{"compound": "alpha-quartz SiO2", "system": "Ir_Si center, charge +2, spin 1/2, about C2 symmetry, nucleus: O with 1 Si at 1.74 Å and 1 Ir at 1.77 Å, 1.77 Å from the atom with the most spin, mean of 2 alike", "method": "r²SCAN on HSE06 geometries", "remark": "in a test radical the isotropic part was over 25% off the all-electron value", "isotropic ¹⁷O hyperfine coupling a [MHz]": -15.1, "axial ¹⁷O hyperfine coupling b (A∥ = a + 2b) [MHz]": -21.3}